We ran GGA-PBEsol on monoclinic Au8 Pd3 [#12] and found that its volume per atom is 16 Å³/atom.